Simulation summary

the aqueous equilibrium [TaO(OH)3(H2O)2] + C9H7NO ⇌ [Ta(C9H6NO)(OH)4] + 2 H2O, ligand, in any protonation state: 8-hydroxyquinolinate
functional: LC-ωPBE-D3(BJ)/SMD//B3LYP-D4 with no outer waters
remark: not checked against measurements, and ωB97M-V/SMD's mean absolute error on binding constants is 9.3 log units
decadic logarithm of Keq at 25 °C: 10.3

1,5-COD on Ir(100), cod: 1,5-cyclooctadiene
functional: detailed balance with unit sticking on r²SCAN+rVV10//rev-vdW-DF2
remark: the same calculation in rev-vdW-DF2 missed its lab check on binding energies
lg(k_des/s⁻¹) at T = 200 °C: -16.3
lg(k_des/s⁻¹) at T = 300 °C: -10.1
lg(k_des/s⁻¹) at T = 400 °C: -5.8

hydroxylated monoclinic HfO2(-111), with 2.3 terminal OH and 2.3 bridging OH per nm², after 4.6 exchanges per nm² of OH for Cl, one impact of a neutral 25 eV Ar atom, incident along the normal, aimed at a point 0.1 Å from the highest Hf atom, on a line that passes 1.97 Å from Cl 1.2 Å above the top and 0.10 Å from Hf 0.3 Å below the top, slab at 0 K
functional: r²SCAN molecular dynamics
remark: not checked against measurements; the total energy wasn't well conserved; one trajectory, not a mean
kinetic energy of the scattered Ar: 10.66 eV
kinetic energy of reflected argon normalised to its impact energy (E/E0): 42.6 %

amorphous 1:1:4 indium-gallium-zinc oxide, O atom (bonded to 2 In, 1 Ga and 1 Zn; 3.54 Å from the defect) at an O vacancy with one H 4.2 Å away (charge -1; as H on metal; the missing O was bonded to 1 In and 3 Zn; the metals nearest to the vacant site are Ga at 1.5 Å, In at 1.8 Å, Zn at 2.5 Å, Zn at 2.6 Å and Zn at 3.3 Å)
functional: r2SCAN meta-GGA
remark: not checked against measurements; a learned potential made the glass; metals trap two of the electrons, and in HSE06 such forms are almost never as stable as charge +1; without the cell's charged background, about 0.2 eV higher per unit of positive charge; with the core hole its sign may differ
initial-state oxygen 1s core-electron binding energy minus its mean value in the film without defects: -0.05 eV
change in the atom's initial-state O 1s binding energy on introducing the defect: -0.18 eV

H-terminated Si(111) (one H per surface Si atom), etch step (*Si)2SiI2 → the surface without it + SiI2(g) (SiI2 leaving; once the site has reacted with 1 HI), cell area 1.15 nm²
functional: r²SCAN+rVV10
dipole moment change Δμz per cell (z pointing out of the surface, after minus before the step, any volatile product removed): 0.17 e Å

As on Si's site near the interface of SiO2 on Si0.75Ge0.25(001) strained to Si, 1.2 Å from interface 1 in a-SiO2, coordinated by 4 O
functional: HSE06 hybrid DFT
remark: one site in one model; shallow levels aren't counted; includes a wider rearrangement of the stack; the defect moves or rebonds away from this site
q(EF = E_VBM), Si0.75Ge0.25: 1 e
thermodynamically stable charge state at EF = E_CBM in Si0.75Ge0.25: -1 e

reaction N2H4* → 2 NH2* on Ru(10-15) precovered with 0.6 cymene per nm², 1.69 nm² cell, cymene: p-cymene
functional: harmonic transition-state theory on optB88-vdW//rev-vdW-DF2
remark: the same calculation in rev-vdW-DF2 missed its lab check on clean surfaces' barriers; the search may have missed a lower arrangement of the layer; any barrier to entering the layer is left out
log10(reaction probability per collision from the gas) at 300 °C, site blocking by the layer ignored: 0.0

ordered Hf0.5Zr0.5O2 in Pc, #7, Sc_Hf–Vac_O center, polar orthorhombic phase, Hf and Zr in alternate (001) planes, charge +1, on the O site with 2 Hf at 2.04 to 2.13 Å and 1 Zr at 2.17 Å, atom: Sc with 6 O at 2.07 to 2.26 Å, part of the defect
functional: r2SCAN meta-GGA
QTAIM atomic charge of Sc in the ground state: 2.08 e